Calculated properties

Task: estimate the DFT-HSE06 result for ordered Cs3AuI0.5Br1.5 [C2].
Answer: calculated E_g^dir 3.888 eV

Task: estimate the DFT-HSE06 result for K2BeGeCl6 [R3].
Answer: lowest Γ-point phonon frequency excluding acoustic modes (imaginary reported as negative) 32.57 1/cm

Q: What does HSE06+D3(BJ) give for ZrTe2S6 [C2/m] (-3% biaxial strain in the (001) plane, other dimensions held) (remark: without LO-TO splitting)?
A: The maximum zone-center phonon frequency (no LO-TO splitting) is 338 1/cm.

Q: What does AM05 give for the molybdenum arsenide MoAs [P-6m2]?
A: The calculated bandgap is 0.00 eV.

Q: What does DFT-PBEsol give for ScGe2TaO6 [Amm2] (remark: without LO-TO splitting)?
A: The maximum zone-center phonon frequency (no LO-TO splitting) is 749 1/cm.

Q: What does DFT-r2SCAN give for Zr4CN3 [R-3m] (at 9 GPa)?
A: The lowest Γ-point phonon frequency excluding acoustic modes (imaginary reported as negative) is 130.9 1/cm.

Task: estimate the WC result for the La-Mn-Ga compound LaMnGa [P4/nmm] (remark: not the ground state).
Answer: density of states within about 0.2 eV of the Fermi energy 0.961 states/eV per atom, spin polarization near E_F -30.87 % and highest spin magnetic moment among all atomic sites 2.693 Bohr magnetons

Q: What does Stillinger-Weber (force field) give for ordered ZnS0.6Te0.4 [C2]?
A: The Debye temperature from elastic wave velocities is 313.1 K.

Task: estimate the DFT-HSE06 result for K2SbO3F [I4mm].
Answer: directionally averaged hole effective mass (harmonic mean) 1.300 mₑ

Q: What does rVV10 give for ordered NbS1.25Se0.75 [Cm] (cell parameters taken from Mo4S5Se3)?
A: The density of states within about 0.4 eV of the Fermi energy is 0.730 states/eV per atom.

Q: What does DFT-HSE06 give for the magnesium carbide Mg2C3 [Pnnm]?
A: The calculated bandgap is 2.44 eV.

Task: estimate the MACE-MPA-0 (machine-learned potential) result for ordered BaMgSi0.5Ge0.5 [Pmc21].
Answer: lowest Γ-point phonon frequency excluding acoustic modes (imaginary reported as negative) 56.28 1/cm

Q: What does DFT-PBEsol give for the Ca-La-Ir-Cu compound CaLaIrCu [Amm2]?
A: The transverse wave speed c_T in a polycrystalline solid is 1.912 km s⁻¹ and the Debye temperature from elastic wave velocities is 224.9 K.

Q: What does revTPSS give for LaTeBr [P4/nmm]?
A: The calculated E_g^dir is 0.581 eV.

Q: What does r²SCAN+rVV10 give for the Mg-Pt-Al compound MgPtAl5 [P4/mmm]?
A: The calculated bandgap is 0.00 eV.

Q: What does DFT-PBEsol give for the Ti-Mo-Au-Al compound TiMoAuAl [Pmmm]?
A: The Poisson's ratio from the Hill-averaged bulk and shear moduli is 0.320, the longitudinal sound velocity v_l (polycrystalline) is 5.305 km s⁻¹, the transverse wave speed c_T in a polycrystalline solid is 2.727 km s⁻¹ and the Debye temperature from elastic wave velocities is 366.2 K.